First-principles data

orthorhombic PdSi [Pnma, no. 62], antisite palladium on the silicon sublattice
functional: RPBE + dilute-defect thermodynamics with r2SCAN vibrations
remark: not checked against measurements
log₁₀ of the thermal-equilibrium defect concentration per lattice site at 400 °C at exact stoichiometry: -11.4
lg c_d at thermal equilibrium, 400 °C, +0.2 at.% Pd off stoichiometry, c_d per lattice site: -4.2
lg c_d at thermal equilibrium, 400 °C, +0.2 at.% Si off stoichiometry, c_d per lattice site: -16.7

polar orthorhombic (Pca21) Hf0.5Zr0.5O2 with La on 12.5% of the cation sites and compensating vacancies on 3.12% of the O sites, (001) film at 0% biaxial strain, one quasi-random Hf14Zr14La4O62 cell
functional: PBEsol
remark: not checked against measurements
a-axis lattice constant: 5.279 angstrom
lattice constant b: 5.106 angstrom
unit-cell dimension along the c axis: 5.151 angstrom

hydroxyl-terminated MgO(111) slab with 13.1 bridging OH per nm², modified by substituting Cl for 9.8 OH per nm², lateral cell area of 0.92 nm²
functional: r2SCAN+rVV10
remark: a rebuilt layer, which a real surface needn't reach; from a provisional projection; this coverage is unstable against its neighbours, or a lower structure was missed
average ICOHP between added Cl and its bonded Mg neighbors (4 in all, at least one more than 0.6 Å above it): -0.91 eV
average Cl-Mg bond order (ICOBI) for added Cl bonded to 4 Mg (at least one of them more than 0.6 Å above the Cl): 0.11

amorphous In-Ga-Zn oxide (In:Ga:Zn = 4:2:3), Zn atom (bonded to 3 O; to 4 O without the defect; 1.73 Å from the defect) at an O vacancy holding one H (charge -1; as H on metal; the missing O was bonded to 2 In and 2 Ga; nearest metals In at 1.5 Å, Zn at 1.7 Å, In at 2.3 Å, Ga at 2.8 Å and Ga at 3.7 Å)
functional: LAK on r2SCAN geometries
remark: such values missed their lab check; a learned potential made the glass; metals trap two of the electrons, and in HSE06 such forms are almost never as stable as charge +1; the sign means little, as η is near 1
⁶⁷Zn C_Q: 20.8 MHz

amorphous TiO2 with 4.1 OH per nm², reaction [C6H6N]* + MoO2Cl2 → Cl* + [C6H6N]MoO2Cl at a full inhibitor layer of aniline (bound by aniline + OH* → C6H6N* + H2O; 2.7 per nm²), 1.46 nm² cell, gas at 10 Pa
functional: transition-state theory on optB88-vdW//r2SCAN+rVV10
remark: not checked against measurements; an unconfirmed saddle; one patch of a glass that a learned potential made; with estimated vibrations
log10 of the net turnover frequency in s⁻¹ at 250 °C, neglecting competing reactions: 3.8
log10 of the net turnover frequency in s⁻¹ at 400 °C, neglecting competing reactions: 3.8
log10 of the net turnover frequency in s⁻¹ at 550 °C, neglecting competing reactions: 3.2

Hf(NMe2)4 adsorbed on fluorinated wurtzite ZnO(10-10), with 11.9 F per nm², coverage 0.50 per nm², intact
functional: r2SCAN+rVV10
remark: the surface is metastable, as it has a lower form; a bond of the surface opens
closest bonding distance of adsorbate Hf to surface F: 2.16 angstrom
closest bonding distance of adsorbate N to surface Zn: 1.94 angstrom
maximum adsorption-induced Hf–N bond length change: 0.241 angstrom
maximum adsorption-induced C–N bond length change: 0.036 angstrom

aqueous B–O bond breaking by the HF2⁻ ion in borosilicate glass modeled as the cluster [B(OH)3-OSiH3]⁻, with 3 extra water molecules treated explicitly, 1 mol L⁻¹ etchant, via a dissociative pathway
functional: LC-ωPBE-D3(BJ)/SMD//B3LYP-D4
remark: this method missed its lab check; continuum solvation is poor at so high a charge
ΔG of the reactant complex vs. separated reactants (25 °C): 21.7 kJ mol⁻¹
Gibbs energy of the first transition state relative to the separated reactants (B-O breaks and H transfer, 25 °C): 47.4 kJ/mol
G_rel of the intermediate (bond cleaved without replacement, T = 25 °C, isolated reactants as zero): 6.0 kJ mol⁻¹
Gibbs free energy of TS2 (B–F bond formation) relative to the separated reactants at 25 °C: 41.3 kJ mol⁻¹
Gibbs energy ΔG of the post-reactive complex relative to the reactants at infinite separation (25 °C): 10.4 kJ mol⁻¹

the product complex of the gas-phase ligand exchange Rh(acac)(cod) + SiH2Cl2 → Rh(cod)Cl + SiH2ClOC(CH3)(CHC(CH3)(O)), singlet; acac: acetylacetonate, cod: 1,5-cyclooctadiene
functional: r2SCAN-D4//ωB97X-D3(BJ)
remark: not checked against measurements
enthalpy relative to the separated reactants at 298 K: -36.5 kJ mol⁻¹

bare Mo(110), ordered monolayer of the thiol C8H18S (R-SH → RS* + ½ H2, R = octyl), 4.77 molecules per nm², 1 per cell
functional: r2SCAN+rVV10 on rev-vdW-DF2 geometries
remark: not checked against measurements
per-molecule reaction energy ΔE_r (from the uncoated surface and gaseous reactant, ΔE_r < 0 favorable): -3.25 eV
work function of the surface without the monolayer: 4.76 eV

polar orthorhombic (Pca21) HfO2 with Gd on 6.25% of the cation sites and compensating vacancies on 1.56% of the O sites, stress-free, one quasi-random Hf30Gd2O63 cell, lowest unconstrained path found for polarization reversal in 32 formula units
functional: HSE06 on r2SCAN+rVV10 geometries
remark: not checked against measurements
polarization reversal barrier: 60.3 meV per formula unit

diffusion of the Ni self-interstitial along the Σ3 (111)[1-10] symmetric tilt grain boundary in fluorite NiSi2
functional: PBEsol
remark: not checked against measurements
defect segregation energy with respect to bulk NiSi2 (negative = bound): -1.43 eV

the gas-phase dissociative ionization e⁻ + Te(SiH3) → Te + SiH3⁺ + 2 e⁻
functional: B2GP-PLYP-D3(BJ)//ωB97X-D3(BJ)
remark: not checked against measurements
thermodynamic energy threshold E_thr at 0 K: 10.66 eV